Calculated properties

Within SevenNet-l3i5 (machine-learned potential), PdSe (F-43m) is found to have a relative energy vs. the P42/m polymorph of 59.15 meV per atom.
Within SCAN, PtSe (Fm-3m) (remark: doubtful: it includes the strain energy of another functional's geometry) is found to have a relative energy vs. the P42/m polymorph of 335.9 meV per atom.